Calculated properties

When a surface In atom (bonded to 5 O, and to O of the adsorbate; 1.4 Å below the adsorbate-free surface's top heavy atom; one of 2 alike) beside the adsorbed product of the step O-H* + Ti(OiPr)4 → O-Ti(OiPr)3* + iPrOH on hydroxylated bixbyite In2O3(111) substrate with 3.4 × 10¹⁴ bridging OH groups/cm² (coverage 0.56 per nm²) is calculated with r²SCAN+rVV10 (remark: the product may have lower forms), the minimum In–O bond length is 2.12 Å, the maximum bond distance r_max(In–O) is 2.27 Å and the In(surface)-O(adsorbate) bond distance is 2.30 Å.